At the PBE level, Mg_Al (site 3 of 3) in GaAlAs2 (P3m1) (1 out of 9) (remark: doubtful: it includes the strain energy of another functional's geometry) shows a ΔE_sub of 0.69 eV.